Computed values

When Zn incorporated on the Al sublattice (Zn_Al) in lanthanum aluminum oxide (Imma) (x_Zn = 12.5%) is calculated with PBEsol, the total magnetic moment per cell is 1 μ_B and the highest spin moment of any atom is 0.110 μ_B.
When a neutral Ti monovacancy (V_Ti) in zinc-blende titanium monocarbide (32 atoms per supercell) is calculated with PBE, the total magnetic moment per cell is 2 μ_B and the highest spin moment of any atom is 0.300 μ_B.